crystal, case, theory, remark, Bader charge of the reacting Sn atom at the transition state [e], Bader charge of the reacting H atom at the transition state [e]
"hydroxylated rutile SnO2(110), with 4.7 terminal OH and 4.7 bridging OH per nm²", "reaction OH* + phenol → OPh* + H2O (surface group's replacement), 1.29 nm² cell", r2SCAN+rVV10, sensitive to the slab's thickness, 2.55, 0.65